formula  symmetry  functional  result
monoclinic Tl2Mn2InSe6  C2/m  r2SCAN+rVV10  PDOS(EF) of thallium 6s orbitals per eV per atom of Tl 0.067; PDOS(EF) of thallium 6p orbitals per eV per atom of Tl 0.13; PDOS(EF) of manganese 3d orbitals per eV per atom of Mn 0.39; PDOS(EF) of indium 5s orbitals per eV per atom of In 0.022; PDOS(EF) of indium 5p orbitals per eV per atom of In 0.036; PDOS(EF) of selenium 4p orbitals per eV per atom of Se 0.36
tetragonal LaTiTaIr2  I-4m2  DFT (r2SCAN)  number of 5d electrons per lanthanum atom in filled states 2.2; mean energy of the filled lanthanum 5d states measured from the Fermi level -2.39 eV; number of 4f electrons per lanthanum atom in filled states 0.2; mean energy of the filled lanthanum 4f states measured from the Fermi level -2.10 eV; number of 3d electrons per titanium atom in filled states 2.8; mean energy of the filled titanium 3d states measured from the Fermi level -2.29 eV
tetragonal CaLa2Se4  I-42d  r2SCAN+rVV10  single-crystal elastic constant C11 124 GPa; single-crystal elastic constant C12 28.6 GPa; single-crystal elastic constant C13 34.6 GPa; single-crystal elastic constant C33 114 GPa; single-crystal elastic constant C44 27.8 GPa; single-crystal elastic constant C66 27.8 GPa
TaZn5  Cmmm  DFT (r2SCAN)  average volume per atom 14.6 Å3/atom
orthorhombic CaMgZn  Cmcm  DFT (r2SCAN)  PDOS(EF) of calcium 3d orbitals per eV per atom of Ca 0.79; PDOS(EF) of zinc 3d orbitals per eV per atom of Zn 0.006
monoclinic Ti4Mo2In3C3  C2/c  DFT (r2SCAN)  number of 5p electrons per indium atom in filled states 2.3; mean energy of the filled indium 5p states measured from the Fermi level -3.36 eV; number of 2p electrons per carbon atom in filled states 3.3; mean energy of the filled carbon 2p states measured from the Fermi level -4.43 eV
tetragonal Zr5Mn4Ni  P4/mmm  DFT (r2SCAN)  EFG tensor eigenvalue Vzz for Ni -2.13 ×10²¹ V/m²; asymmetry parameter of the electric field gradient at Ni 0.00; magnitude of e²qQ/h at the Ni site 8.36 MHz; highest NQR transition frequency for Ni 4.18 MHz
trigonal NaAgCdS2  P3m1  DFT (r2SCAN)  electron effective mass in the ab plane 0.15 m_e; electron mass parallel to the c-axis 0.27 m_e
BaSm2O4  Pnma  DFT (r2SCAN)  ⟨V_Bader⟩(Ba) 23.0 Å3; ⟨V_Bader⟩(Sm) 15.7 Å3; ⟨V_Bader⟩(O) 15.4 Å3
tetragonal Ta2NbRu3  P4/mmm  DFT (r2SCAN)  wavelength of the dip in reflectivity 520 nm; reflectivity at the bottom of the spectral dip 52 %
Cr2Ni9Al  P4/mmm  DFT (r2SCAN)  maximum ρλ over the transport axes 23.8 ×10⁻¹⁶ Ω m²; current spin polarization 19 %
TmAu4  I4/m  DFT (r2SCAN)  single-crystal elastic constant C11 160 GPa; single-crystal elastic constant C12 119 GPa; single-crystal elastic constant C13 120 GPa; single-crystal elastic constant C33 163 GPa; single-crystal elastic constant C44 54.3 GPa; single-crystal elastic constant C66 44.6 GPa